| formula | case | method | remark | electron injection barrier shift (positive = EWF increase) [eV] |
|---|---|---|---|---|
| N vacancy in a stack of monoclinic ZrO2(010) between TiN(001) electrodes with 5.5 more O per nm² | N = 9.2×10¹³ cm⁻², inside the electrode at 4.3 Å from interface 1, first shell of 6 Ti | DFT-HSE06 | one site in one model; only its sign was checked against measurements | 0.01 |
| O site occupied by H in a stack of amorphous SiO2 between two TiN(001) contacts with an extra 1.7 O per nm² | site coordinated to 2 Si and 1 Ti, 2.0 Å from the electrode's surface plane at interface 1, 8.6×10¹³ cm⁻² | LAK | one site in one model; another form of the defect shifts it differently; only its sign was checked against measurements | 0.15 |
| Al_Ti in an amorphous-Ta2O5 stack between TiN(001) electrodes carrying 5.2×10¹⁴ additional O per cm² | electrode surface layer at interface 1, local coordination 5×N + 1×O, areal concentration 8.6×10¹³ cm⁻² | DFT-PBEsol | one site in one model; only its sign was checked against measurements | 0.08 |
| Ru vacancy in a stack of amorphous HfO2 between Ru(0001) electrodes | electrode surface layer at interface 1, local coordination 1×Hf + 9×Ru, areal concentration 10.5×10¹³ cm⁻² | LAK | one site in one model; only its sign was checked against measurements | -0.10 |
| N_O substitutional defect in the TiN(001)/m-HfO2(010)/TiN(001) heterostructure | interface 1, m-HfO2 side, 4.3 Å from the electrode's surface plane, site bonded to 3 Hf, 9.4×10¹³ /cm² | DFT-HSE06 | one site in one model; includes another atom's leaving its site; includes a wider rearrangement of the stack; another form of the defect shifts it differently; only its sign was checked against measurements | 0.11 |
| O interstitial in an Pt(111)/amorphous Al2O3/Pt(111) stack | in the electrode, 3.9 Å from interface 1, 9.9×10¹³ cm⁻² | DFT-HSE06 | one site in one model; includes a wider rearrangement of the stack; another form of the defect shifts it differently; run without spin; only its sign was checked against measurements | 0.15 |
| oxygen vacancy in TaN(001)/a-SiO2/TaN(001) stack with 4.0 extra O atoms per nm² | site coordinated to 1 Si and 1 Ta, 2.2 Å from the electrode's surface plane at interface 1, 8.0×10¹³ cm⁻² | DFT-r2SCAN | one site in one model; only its sign was checked against measurements | 0.25 |
| O vacancy in an Mo(110)/amorphous Al2O3/Mo(110) stack with 6.2 more O per nm² | site coordinated to 1 Al and 3 Mo, 1.2 Å from the electrode's surface plane at interface 2, 8.9×10¹³ cm⁻² | DFT-r2SCAN | one site in one model; only its sign was checked against measurements | -0.06 |
| hydrogen on oxygen's site in a stack of monoclinic HfO2(001) sandwiched between Ti3AlC(001) electrodes | site coordinated to 2 Hf and 1 Ti, 1.6 Å from the electrode's surface plane at interface 1, 7.5×10¹³ cm⁻² | DFT-PBEsol | one site in one model; the oxide holds a little charge at the Fermi level; only its sign was checked against measurements | 0.09 |
| V_O defect in a stack of a-ZrO2 sandwiched between Pt(111) electrodes | site coordinated to 1 Pt and 3 Zr, 2.1 Å from the electrode's surface plane at interface 1, 9.9×10¹³ cm⁻² | LAK | one site in one model; includes a wider rearrangement of the stack; run without spin; only its sign was checked against measurements | -0.28 |
| O interstitial in an electrode/dielectric/electrode stack of (001)-oriented monoclinic HfO2 between TaN(001) | in the electrode, 3.4 Å from interface 1, 7.5×10¹³ cm⁻² | DFT-PBEsol | one site in one model; includes a wider rearrangement of the stack; only its sign was checked against measurements | 0.00 |
| N vacancy in a stack of orthorhombic Hf0.5Zr0.5O2 between TiN(111) electrodes | N = 6.3×10¹³ cm⁻², inside the electrode at 1.2 Å from interface 1, first shell of 6 Ti | LAK | one site in one model; the oxide holds a little charge at the Fermi level; only its sign was checked against measurements | 0.00 |